First-principles data

Compound & System & Method & Remark & Result \\
\hline
polar o-phase (Pca21) Hf0.5Zr0.5O2 (100) film with 6 layers of metal ions and vacuum on both sides & polar axis c, Hf and Zr in alternate planes, 1×2 cell, bare, doped with 1 La for Hf and 1 interstitial H per 51 Å² cell, dopants in the outermost cation layer at the face with the lower vacuum level before doping & r2SCAN on r2SCAN+rVV10 geometries & not checked against measurements; the doped film is only metastable & dopant solution energy (H2O and hexagonal La2O3 consumed, monoclinic HfO2 formed) -1.915 eV per La; ΔE_vac(doped) − ΔE_vac(undoped), both taken as the originally higher-E_vac face minus the originally lower one 1.00 eV \\
a free-standing (001) film of 6 cation layers cut from polar orthorhombic (Pca21) HfO2 & polar axis c, 1×2 cell, with 2 × (OH⁻ added on the positive face and H⁺ added on the negative face), doped with 1 La for Hf and 1 interstitial H per 52 Å² cell, dopants in the middle layers & r2SCAN on r2SCAN+rVV10 geometries & not checked against measurements & dopant solution energy (H2O and hexagonal La2O3 consumed, monoclinic HfO2 formed) 0.02 eV per La \\
slab model of the monoclinic ZrO2 (-111) surface (P21/c, free-standing, 6 cation layers) & clean surfaces, 2 La substituting for Zr and 1 O vacancy per 44 Å² cell, dopants in the central layers & r2SCAN+rVV10 & not checked against measurements & La dopant formation energy with hexagonal La2O3 as source and monoclinic ZrO2 as sink 0.906 eV per La; magnitude of the change in the vacuum-level step ΔE_vac due to doping 0.34 eV \\